crystal & space group & theory & bulk modulus [GPa] \\
\hline
Sc$_2$FeGa$_4$Sn$_2$ & I4/mmm & r²SCAN & 87 \\
MoWAl$_{10}$ & P312 & HSE & 134 \\
TiCo$_4$Ir & F$\bar{4}$3m & MACE-MPA-0 (machine-learned potential) & 209 \\
Ti$_4$NiAg & P4/mmm & GGA-PBEsol & 138 \\